Computed values

baddeleyite (zirconia), fluorine incorporated on the oxygen sublattice (FO), charge 0, spin 1/2, on the O site with 3 Zr at a mean 2.09 Å, about C1 symmetry, nucleus: Zr with 7 O at 2.06 to 2.25 Å, 3.41 Å from the atom with the most spin by PBEsol on HSE06 geometries (remark: hardly checked against measurements for such a metal; the orbital term is left out, and may be large; the isotropic part lacks core polarization) => anisotropic component (A∥ − A<sub>iso</sub>)/2 of the ⁹¹Zr hyperfine tensor 1.48 MHz